First-principles data

Formula, Symmetry, Case, Functional, Remark, Result
tetragonal SrTiO3, I4/mcm, "Zn on Ti's site, net spin 0 μB at charge 0 and 1 μB at charge -1", hybrid DFT (HSE06), one charge is never the lowest (negative U); depends on the cell's size; may include a distortion of the host itself; from an extrapolated curve; such values missed their lab check, "relaxation energy (charge 0, from the geometry of charge -1) 3.11 eV; relaxation energy (charge -1, from the geometry of charge 0) 4.10 eV"
an O vacancy near the interface of SiO2 on Si(001), -, 0.3 Å into the Si from interface 1, TASK, one site in one model; one charge is only metastable; includes a wider rearrangement of the stack; its rebonding leaves an atom further out short of a bond; the same calculation in HSE06 missed its lab check, transition level above valence band of Si (+2/+1) -0.64 eV; transition level above valence band of Si (+2/0) -1.77 eV